Computed values

Ni4Y2GeP3 (space group P-4m2)
functional: r²SCAN
Y 4d PDOS per atom integrated over occupied states: 2.3
barycentre of the filled part of the Y 4d band referenced to the Fermi energy: -3.40 eV
Ni 3d PDOS per atom integrated over occupied states: 8.9
barycentre of the filled part of the Ni 3d band referenced to the Fermi energy: -2.48 eV
Ge 4s PDOS per atom integrated over occupied states: 1.4
barycentre of the filled part of the Ge 4s band referenced to the Fermi energy: -9.36 eV